Computed values

crystal, space group, case, method, remark, zero-field splitting D (spin-spin part only) [MHz], size of the zero-field splitting E (spin-spin part only) [MHz]
4H-SiC, P63mc, "Ti on Si's site next to a vacancy of Si, 4H polytype, charge -2, spin 1, on the hexagonal site of Si and the quasi-cubic site of Si, about Cs symmetry", DD-PBE0 on HSE06 geometries, such values missed their lab check; not corrected for spin contamination; values under 150 MHz may be the supercell's, 1868, 19